RbNa2Au3BiAs in R3m by SevenNet-0 (machine-learned potential) (remark: doubtful: it relaxed to a cell whose proportions differ from the given one's by over 8%; without LO-TO splitting) -> highest zone-center phonon frequency 217 cm-1